Cu/Cu(110), single adatom
functional: r²SCAN+rVV10
shortest distance to an Cu atom at the most stable adsorption site: 2.32 Å
z_ad − z_top(clean) at the lowest-energy site: 1.10 Å
q_Bader at the most stable adsorption site: -0.03 e
size of the adatom's Hirshfeld spin moment at its lowest-energy binding site: 0.00 μB